First-principles data

| Compound | Space group | System | Functional | Remark | Result |
|---|---|---|---|---|---|
| MgYAlPb2 | No. 156 | - | DFT (PBEsol) | - | formation energy per atom -0.2 eV per atom |
| Ba4Au2AsP | No. 10 | - | DFT (PBEsol) | - | Debye characteristic temperature from elastic data 153.8 K |
| Ta4FeCo | No. 97 | - | DFT (PBEsol) | - | C33 365.1 GPa; C44 66.63 GPa; Poisson's ratio (Hill) 0.364; longitudinal wave velocity of the polycrystalline aggregate 4.653 km/s; transverse sound velocity vt of the polycrystalline aggregate 2.150 km/s; Debye characteristic temperature from elastic data 291.5 K |
| Bi4Se3O4 | No. 38 | - | DFT (PBEsol) | - | mean atomic volume 19 Å3/atom |
| Pb2MgSnTe4 | No. 10 | - | DFT (r2SCAN) | - | mean atomic volume 32 Å3/atom |
| LaMoN3 | Pmc21 | - | DFT (r2SCAN) | without LO-TO splitting | ω_max(Γ) 930 cm-1 |
| IrCuAl6 | P4/mmm | - | hybrid DFT (HSE06) | - | density of electronic states g(E) within roughly 0.2 eV on either side of the Fermi level 0.317 states/eV per atom |
| Ba4Pt2ZnCuSb4 | No. 44 | - | DFT (PBEsol) | - | calculated bandgap 0.0 eV |
| HfZrVN3 | No. 187 | - | vdW-DF3-opt1 | doubtful: it includes the strain energy of another functional's geometry | formation energy per atom -1.6 eV per atom |
| Zr2Ru | No. 139 | - | hybrid DFT (HSE06) | doubtful: it includes the strain energy of another functional's geometry | formation energy per atom -0.5 eV per atom |
| PdCuAsS | No. 129 | - | hybrid DFT (HSE06) | without LO-TO splitting | ω_max(Γ) 323 cm-1 |
| ScAlPAs | No. 160 | ε_biax = +1% in the (11-20) plane | PET-MAD-S 1.6 (machine-learned potential) | - | mean atomic volume 25 Å3/atom |